DFT results

Compound & Symmetry & Theory & Result \\
\hline
Y6TeS12 & R-3 & r²SCAN & single-crystal elastic constant C11 105 GPa; single-crystal elastic constant C12 61.1 GPa; single-crystal elastic constant C13 50.1 GPa; single-crystal elastic constant C33 90.5 GPa; single-crystal elastic constant C44 26.5 GPa; single-crystal elastic constant C14 -3.2 GPa \\
VCrFe14 & Cmmm & r2SCAN+SOC & spin contribution to the magnetization 1.90 T \\